Simulation summary

* hydroxylated monoclinic HfO2(-111), with 2.3 terminal OH and 2.3 bridging OH per nm², Hf atom (in C6H18HfN3; bonded to 3 N, and to 2 O of the surface) of reacted Hf(NMe2)4 (split into C6H18HfN3 (on Hf and O) and C2H7N (with H from the slab, with no bond to the surface)), coverage 0.76 per nm²: PBEsol ΔSCF on r²SCAN+rVV10 geometries (remark: its lab check passed, but had no case like this; other products may be lower; less sure for a transition metal in a compound) Hf 4f7/2 BE shift from the substrate signal -0.70 eV